DFT results

Task: estimate the DFT-HSE06 result for the (010) face of La$_{3}$NPBi in No. 11 (d$_{slab}$ = 8.6 Å) (remark: doubtful: it includes the strain energy of another functional's geometry).
Answer: surface energy 0.91 J m-2

Task: estimate the HISS+SOC result for the (11$\bar{2}$0) face of LaAlSi$_{2}$ in No. 164 (d$_{slab}$ = 8.3 Å).
Answer: vacuum work function 3.43 eV

Q: What does DFT-HSE06 give for BaPb2Br3I3 in P-6?
A: The calculated band gap is 3.54 eV.

Q: What does DFT-r2SCAN give for substitutional Sb on the Zn site in sodium zinc arsenate in No. 82 (substitution level 1/5)?
A: The unit-cell parameter c is 8.414 Å, the mean dopant–neighbour distance over the 4 closest atoms is 2.127 Å and the ΔV/V (per-atom volumes) is 3.462 %.

Task: estimate the DFT (LDA) result for the (110) face of Zr$_{2}$TaFe in No. 99 (d$_{slab}$ = 4.4 Å) (remark: doubtful: it includes the strain energy of another functional's geometry).
Answer: surface energy 2.14 J m-2

Task: estimate the MS-B86bl result for CuAu-type NbIr.
Answer: near-Fermi-level density of states (DOS, window half-width ≈ 0.2 eV) 0.779 states/eV per atom and mean carrier speed at the Fermi energy 6.317 10⁵ m/s

Q: What does rev-vdW-DF2 give for the (11$\bar{2}$0) face of Ti$_{3}$CoS$_{6}$ in No. 148 (d$_{slab}$ = 11.5 Å) (remark: doubtful: it includes the strain energy of another functional's geometry)?
A: The surface energy is 0.89 J m-2.

Q: What does vdW-DF3-opt2 give for ZnInGa in P4/nmm?
A: The volume is 20.1 Å³/atom.